DFT results

Compound	Space group	System	Method	Remark	Result
InBi	P63mc	-	r²SCAN	-	unit-cell edge length a 4.767 Å; cell length c 7.844 Å
CsK2Sb	Fm-3m	Na substituting for Cs, 1 in 8	r²SCAN	-	unit-cell edge length a 8.609 Å; average distance from the dopant site to its 8 nearest neighbors 3.654 Å; relative change in volume per atom -1.269 %
tetragonal AlNNiO(101)	P4/nmm	9.4 Å film	PBEsol	-	valence band maximum below the vacuum level 4.32 eV
ZrMnPt2	P4/mmm	neutral C interstitial, 32-atom cell	PBEsol+DMFT	-	maximum dynamically screened moment of a d shell in the paramagnetic state 3.213 μB; max. instantaneous d moment 3.444 μB
orthorhombic CoGdPb₂Si	Fmm2	-	PBEsol+U	-	net magnetic moment μ 1.41 μB/atom
rhombohedral BaCr₂K₂O₈	R-3m	Mo_Cr defect, 1 in 4	r²SCAN	-	theoretical largest eigenvalue gap in the neighborhood of the Fermi level 3.046 eV; theoretical energy of the lowest unoccupied state relative to the highest occupied state 3.046 eV
rhombohedral C₄NbTi₂W	R-3m	neutral W_Nb defect, 32-atom cell, from the pure elements	AM05	doubtful: it includes the strain energy of another functional's geometry	ΔE_f 1.14 eV
NbW3	P42/mmc	neutral W vacancy (12-fold site), 32-atom cell, Nb-rich	r²SCAN	-	ΔE_f 3.78 eV
rhombohedral AuBa₂Mg	R3m	-	r²SCAN	-	unit-cell edge length a 4.786 Å; cell length c 26.01 Å; mass per unit volume 4.787 g/cc; average nearest-neighbor distance 3.168 Å; minimum nearest-neighbour distance 2.763 Å
monoclinic AgGaHg₂SSe₃	Cm	-	HSE06	-	electron effective mass m* 0.07 m_e
TiCrAs	P-62m	(10-10) surface, 11.4 Å film	PBEsol	-	D(E) averaged from about 0.2 eV below to about 0.2 eV above E_F 0.736 states/eV per atom; spin polarization around the Fermi energy -23.97 %; maximum local spin moment 2.164 μB
orthorhombic Li₂O(010)	Pnma	7.7 Å film	PET-OMAD-S (machine-learned potential)	-	E_surf 0.83 J m⁻²